Computed values

[PBEsol ΔSCF on r2SCAN+rVV10 geometries] bare Ge(100) p(2×2) surface with tilted dimers, surface Ge atom (bonded to 4 Ge, and to Hf of the adsorbate; 1.7 Å below the adsorbate-free surface's top heavy atom) beside the adsorbed product of the step HfCl4 → HfCl3* + Cl*, θ = 0.78 nm⁻² (remark: its lab check passed, but had no case like this; a 3p hole stands in for the 3d one; the product may have lower forms): core-level Ge 3d5/2 binding energy (from the vacuum level of the adsorbate-free surface, calibrated to one measured line) = 33.82 eV, core-level Ge 3d5/2 binding-energy shift (relative to the substrate's own line) = -0.01 eV